First-principles data

DFT (r2SCAN) predicts that Ca2Pd4Ge3 in Cmce has a compression modulus of 106 GPa.
DFT (r2SCAN) predicts that intermetallic Ti3V in Fm-3m has a compression modulus of 114 GPa.
DFT (r2SCAN) predicts that AcNb4O6 in P4/mmm has a compression modulus of 218 GPa.
DFT (r2SCAN) gives CaSO4 in P6222 a compression modulus of 66 GPa. As measured, CaSO4 (anhydrite, Cmcm) has a bulk modulus of 54 GPa.